Simulation summary

| Crystal | Symmetry | Case | Method | Remark | Formation energy [eV] |
|---|---|---|---|---|---|
| MoGaO4 | I41md | neutral H_i, 36-atom cell, chemical potentials of the pure elements | r²SCAN+D3(BJ) | doubtful: it includes the strain energy of another functional's geometry | -0.2 |
| GaAlNAs | P2221 | neutral Vac_As, 32-atom cell, chemical potentials of the pure elements | DFT (PBEsol) | - | -0.4 |
| In3GaAl3P7 | Cm | neutral Vac_P (site 7 of 7), 42-atom cell, chemical potentials of the pure elements | r2SCAN meta-GGA | - | 2.5 |
| Ni2CuAl3 | P21/m | neutral Cu vacancy, 24-atom cell, from the pure elements | r2SCAN meta-GGA | - | 0.3 |
| La3Rh2In3 | P-1 | neutral Rh vacancy, 32-atom cell, from the pure elements | r2SCAN meta-GGA | - | 1.6 |
| CaCO3 (calcium carbonate) | P-1 | neutral Vac_Ca, 30-atom cell, chemical potentials of the pure elements | r²SCAN+D3(BJ) | - | 10.8 |
| AuAlS2 | R-3m | neutral Au vacancy, 64-atom cell, from the pure elements | r²SCAN+SOC | doubtful: it includes the strain energy of another functional's geometry | 1.2 |
| PtNi2Cu3Al6 | P4mm | neutral Ni_Cu (next to 8 Al, 5 Cu and 1 Ni), 48-atom cell, chemical potentials of the pure elements | r2SCAN meta-GGA | - | -1.1 |
| Mo2CoNi | P4/mmm | neutral Co vacancy, 32-atom cell, from the pure elements | DFT (PBEsol) | - | 2.1 |
| Fe14CoNi | Cmmm | neutral Co-on-Fe antisite (site 1 of 6), 32-atom cell, from the pure elements | PET-OMat-S (machine-learned potential) | - | -0.1 |
| ordered Si0.5Ge0.3Sn0.2 | Imm2 | neutral Vac_Sn (next to 2 Ge and 2 Si), 30-atom cell, chemical potentials of the pure elements | r2SCAN meta-GGA | - | 2.6 |
| cubic perovskite strontium titanium oxide | - | neutral Ti_Sr, 40-atom cell, chemical potentials of the pure elements | r²SCAN+D3(BJ)-ATM | doubtful: the cell's symmetry or starting geometry may have kept it from a lower structure | 4.6 |